First-principles data

According to DD-r²SCANH, a Ge-on-B substitution in B1 C4 Li1 N4 (P-43m) (1/4 substitution) has a net spin magnetic moment per cell of 1 Bohr magnetons and a maximum site-projected spin moment of 0.125 Bohr magnetons. At the r²SCAN level, neutral interstitial Rh in sodium lithium rhodium chloride (Na2LiRhCl6) (R3) (30 atoms per supercell) shows a net spin magnetic moment per cell of 1 Bohr magnetons and a maximum site-projected spin moment of 1.503 Bohr magnetons. At the r²SCAN level, a Co-on-vanadium substitution in trirutile Ta2VO6 (1/4 substitution) (remark: not the ground state) shows a net spin magnetic moment per cell of 11.9 Bohr magnetons. At the r²SCAN level, K5SrNa2Ag4As4 (P1) (close pair) (remark: doubtful: the cells may be in different spin or electronic states, so their differences needn't come from the stated change) shows a net spin magnetic moment per cell of 0.500 Bohr magnetons. At the r²SCAN level, a Nb-on-Mo substitution in vanadium tungsten molybdenum telluride (V2WMoTe8) (P3m1) (1/4 substitution) (remark: doubtful: the moment doesn't fit the electron count, so bands are partly filled on this k-mesh) shows a net spin magnetic moment per cell of 7.667 Bohr magnetons and a maximum site-projected spin moment of 1.258 Bohr magnetons. According to PBEsol+D3(BJ), a Ge-on-N substitution in Ba4 Br1 F1 N2 (R-3m) (1/8 substitution) has a net spin magnetic moment per cell of 1 Bohr magnetons and a maximum site-projected spin moment of 0.371 Bohr magnetons. At the GGA-PBEsol level, a Li-on-vanadium substitution in orthorhombic V2O5 (Pmmn) (1/8 substitution) shows a net spin magnetic moment per cell of 2 Bohr magnetons and a maximum site-projected spin moment of 0.680 Bohr magnetons. At the LDA level, an Ir-on-Ge substitution in Bi2 Ge3 O9 (P6_3/m) (1/6 substitution) shows a net spin magnetic moment per cell of 0.999 Bohr magnetons and a maximum site-projected spin moment of 0.531 Bohr magnetons.